Within HSE, a complex of titanium at the hafnium position and barium at the hafnium position in monoclinic hafnium dioxide (P2_1/c) (charge -1, spin 1/2, about C1 symmetry, nucleus: O with 1 Ti at 1.85 Å, 1 O at 2.04 Å, 1 Hf at 2.12 Å and 1 Ba at 2.51 Å, 2.04 Å from the atom with the most spin) (remark: this charge is never the stable one) is found to have a site-projected net spin of p character (PAW sphere) of 0.312 electrons.

The reaction O-H* + O-AlEt2* → (O)2AlEt* + C2H6 (later ligand exchange; following O-H* + AlEt3 → O-AlEt2* + C2H6; the grafted Al is bonded to one O and one OH of the surface) on hydroxylated α-Al2O3(0001) surface (15.3 bridging OH nm⁻²) (1.37 nm² supercell) was studied in HSE06-D3(BJ)//r2SCAN+rVV10 (remark: not checked against measurements), where its best-site reaction energy, products separated equals -1.60 eV.

Within r2SCAN-D4/SMD//B3LYP-D4, aqueous-phase oxidative attack of H2SO5 on the Ge–Ge bond of a GeH(GeH3)(OH)-GeH3 cluster representing germanium (+3 explicit H2O, [preassociated etchant] = 1 M, stepwise oxidation) (remark: this method missed its lab check; no saddle was found, so a constrained structure stands in for it) is found to have a Gibbs free energy change at 25 °C from the separated reactants to transition state 1 (Ge-O bond-forming step) of 31.0 kJ mol⁻¹.

A complex of an arsenic vacancy and zinc at the gallium position in zinc-blende gallium(III) arsenide (ground-state structure at each charge state q) was studied in DD-r2SCAN, where its lowest principal value of the elastic dipole tensor for q = +2, EF = E_VBM (positive = expansive) equals 7.1 eV, its elastic dipole P_mid (intermediate eigenvalue, positive for outward expansion of the crystal), charge +2, EF = VBM equals 10.1 eV and its largest eigenvalue of the defect force-dipole tensor at charge +2, with the Fermi level at the valence band edge (positive when the defect expands the lattice) equals 10.1 eV.

Within HSE, calcium at the indium position in c-indium sesquioxide (24d site, 6-fold O coordination, mean distance 2.19 Å) (remark: the host's gap may be too narrow; not checked against measurements) is found to have an ε(+/-) − Ev of 0.99 eV and an Ec − ε(+/-) of 1.61 eV.

Within PBEsol ΔSCF on r2SCAN geometries, a complex of selenium at the phosphorus position and magnesium at the indium position in zinc-blende indium(III) phosphide (charge 0, atom: In with 3 P at 2.54 Å and 1 Se at 2.70 Å, 2.7 Å from the defect) (remark: such values missed their lab check, which had only other elements; one k-point can split like atoms by about 0.3 eV) is found to have an In 3d binding energy shift with respect to the pristine bulk of 0.27 eV.

Si-Si bond cleavage in SiH(SiH3)2-SiH3 (a cluster model of silicon) by OH⁻ in aqueous solution (associative pathway, 6 additional explicit waters, etchant concentration 1 mol/L) was studied in ωB97M-V/C-PCM//B3LYP-D4 (remark: this method missed its lab check), where its relative Gibbs energy of the post-reaction complex (25 °C, separated reactants as zero) equals -58.6 kJ mol⁻¹.

Within r2SCAN+rVV10//rev-vdW-DF2, CHC(O)CC(O)O* + O* -> CC(O)CC(O)O* + OH* on Ir (100) (remark: not checked against measurements) is found to have a reaction energy with each species adsorbed separately of 0.13 eV.